formula; space group; case; functional; remark; result
Ga2BAs2Sb; Imm2, orthorhombic; -; HSE06; -; average volume per atom 21.1 Å3/atom
InGa5Se2S4; Cm, monoclinic; -; LDA; doubtful: it includes the strain energy of another functional's geometry; formation energy per atom -0.62 eV atom⁻¹
BaTb2PdO5; P4/mbm, tetragonal; -; HSE06; -; theoretical band gap 3.98 eV
In7GaAs5Sb3; R3m, rhombohedral; -; r²SCAN; -; theoretical highest occupied to lowest unoccupied eigenvalue gap 0.000 eV
RhPd4Ni4; I4/mmm, tetragonal; (110) facet, 22.4 Å thick layer; PBEsol; -; surface energy per unit area 1.93 J/m²
ZrTiPd2; P4/mmm, tetragonal; (110) facet, 10.8 Å thick layer; r²SCAN; -; work function φ 3.85 eV
Ta11Nb; Cmmm, orthorhombic; Pb-for-Ta substitution (site 2 of 5), dopant: Pb, 4.55%; HSE06; -; density of states within about 0.4 eV of the Fermi energy 0.794 states/eV per atom
TiMo4S8Se2; Cm, monoclinic; -; PET-OMat-S (machine-learned potential); doubtful: it includes the strain energy of another functional's geometry; formation energy per atom -0.88 eV atom⁻¹